Cr2TiO4 [I41/amd] by r²SCAN+U → dNN(Ti–O) 1.83 Å, dNN(Cr–O) 2.01 Å
Ba4Nb3VO12 (barium niobium vanadium oxide) [No. 229] by r²SCAN+U (remark: metallic, and in good metals electrons carry most of the heat) → ratio of bulk modulus to shear modulus 1.62, longitudinal speed of sound 6.67 km s⁻¹, vt 3.88 km s⁻¹, average sound velocity 4.31 km s⁻¹, characteristic Debye temperature Θ 536 K, minimum lattice thermal conductivity κ_min 1.4 W m⁻¹ K⁻¹
Ca-Ag-Al compound CaAg2Al3 [No. 191] by r²SCAN → calcium 3d density of states at the Fermi energy per eV per calcium atom 0.29, silver 4d density of states at the Fermi energy per eV per silver atom 0.045, aluminum 3p density of states at the Fermi energy per eV per aluminum atom 0.29
C15H11NO4S [No. 2] by r²SCAN + spin-orbit coupling → valence-band spin splitting Δv 0.00 meV, α (VB spin splitting) 0.00 eV Å, spin splitting ΔCB 0.00 meV, spin-splitting coefficient αCB 0.00 eV Å